DFT results

When the etch step (*O)SiF3 + NF3(g) → *ONF2 + SiF4(g) (NF3 breaking the last Si-O back bond; once the site has reacted with 1 HF) on amorphous SiO$_2$ with a surface F coverage of 4.1 nm⁻² (Si site with initial Si-F bond lengths of 1.56, 1.57 and 1.57 Å and Si-O of 1.61 Å, cleavage of the 1.61 Å bond, 1.45 nm² surface cell) is calculated with r2SCAN+rVV10 (remark: one patch of a glass that a learned potential made; one site of one small amorphous model; the surface is metastable, as it has a lower form), the Si-F distance at the transition state (a bond that the reaction forms) is 1.68 Å, the O-N distance at the transition state (a bond that the reaction forms) is 2.44 Å, the scissile F–N bond length in the transition structure is 2.34 Å, the scissile Si–O bond length in the transition structure is 1.72 Å and the lower limit on the imaginary-mode frequency ν$_i$ at the saddle point is 201 cm-1. When the etch step (*C)3Si• + PF5(g) → (*C)3SiF + PF4(g) (the dangling bond taking F from PF5) on H/4H-SiC(0001) at a coverage of one H on every surface Si site (A$_{cell}$ = 0.98 nm²) is calculated with r2SCAN+rVV10 (remark: on the hexagonally stacked one of this polytype's two terraces), the Si-F distance at the transition state (a bond that the reaction forms) is 2.27 Å, the scissile F–P bond length in the transition structure is 1.71 Å and the lower limit on the imaginary-mode frequency ν$_i$ at the saddle point is 375 cm-1.